Calculated properties

PBEsol+DMFT run on ordered Ni3Zn0.5Cd0.5 [P-6m2, No. 187] finished: theoretical band gap Eg = 0.0 eV
GAM run on Sn2HgSeTe2 [I4/mmm] finished: theoretical band gap Eg = 0.0 eV
r2SCAN run on ZnIn2GeO6 [R3, No. 146], -0.8% uniaxial strain along [0001] finished: theoretical band gap Eg = 2.1 eV
HSE06 run on Ga2B2N3As [Imm2, No. 44], on the lattice of Al2B2N3As finished: theoretical band gap Eg = 2.3 eV
HSE06 run on MgCd2Te3 [C222], C222 order with 27% unlike pairs finished: theoretical band gap Eg = 1.5 eV
optB88-vdW run on C6H8N2 [P21/c, No. 14], at 4.5 GPa finished: theoretical band gap Eg = 2.2 eV
TPSSh run on H8Ni3P2O12 [P21/c, No. 14] finished: theoretical band gap Eg = 3.6 eV
HSE06+D3(BJ) run on C6H15Cl3CuN2O [Pna21, No. 33] finished: theoretical band gap Eg = 3.3 eV
HSE06 run on Ga2Al2NP3 [P3m1, No. 156], -1.5% uniaxial strain along [0001] finished: theoretical band gap Eg = 1.0 eV
PBEsol run on SrLuCuS2Se [Cmcm] finished: theoretical band gap Eg = 1.1 eV
HSEsol run on Rb2O8IBr [I-4m2], at 10 GPa finished: theoretical band gap Eg = 4.6 eV
HSE06 run on TaAsP [P2/c], -1.6% uniaxial strain along [010] finished: theoretical band gap Eg = 0.0 eV
TASK run on NaHCl2 [Pnnm], +4.5% uniaxial strain along [010] finished: theoretical band gap Eg = 8.9 eV
LAK run on PtTi7 [Fm-3m] finished: theoretical band gap Eg = 0.0 eV
HSE06 run on CaRh3Ge2 [P6/mmm, No. 191] finished: theoretical band gap Eg = 0.0 eV
LC-ωPBE run on Sr2CdPBi [Cmc21] finished: theoretical band gap Eg = 5.1 eV
HSE06@PBE run on Cs3AuGe4 [Pmmn, No. 59], -1.5% uniaxial strain along [010], other dimensions held finished: theoretical band gap Eg = 1.3 eV
r2SCAN run on FeRhIr4 [Amm2, No. 38] finished: theoretical band gap Eg = 0.0 eV
HSE06 run on MgNbPt2 [P4/mmm, No. 123] finished: theoretical band gap Eg = 0.0 eV
r2SCAN run on KH2OCl [Pmma] finished: theoretical band gap Eg = 5.7 eV
HSE12s run on Ba2CdSb2 [Cmc21] finished: theoretical band gap Eg = 1.0 eV
HISS run on L12 Pt3Sn, +5.4% shear strain between [110] and [001] finished: theoretical band gap Eg = 0.0 eV
PBEsol run on Cd2LaRh [Cmcm, No. 63], on the lattice of Mg2LaRh finished: theoretical band gap Eg = 0.0 eV
LDA run on Co6PtGe4 [P3m1, No. 156], +3% biaxial strain in the (0001) plane, other dimensions held finished: theoretical band gap Eg = 0.0 eV